DFT results

We ran transition-state theory on RPBE with PBEsol's prefactor on a Cr adatom on Ru(10-10) (remark: the same calculation in r2SCAN+rVV10 missed its lab check on barriers; the slab's magnetism may be an artefact; only a scale, as the barrier is under 3 kT) and found that its hop frequency per pathway in the easiest direction at 400 °C is 3.1e+11 s⁻¹.